First-principles data

[r²SCAN+U] CoO2H (R-3m): theoretical least direct gap = 2.83 eV
[DFT-HSE06] RuP3 (P-1): theoretical least direct gap = 1.75 eV
[r²SCAN+rVV10] Hg2InGa3Te8 (C2): theoretical least direct gap = 1.08 eV
[DFT-HSE06] LiCaVO4 (lithium calcium vanadium oxide) (Cc): theoretical least direct gap = 5.46 eV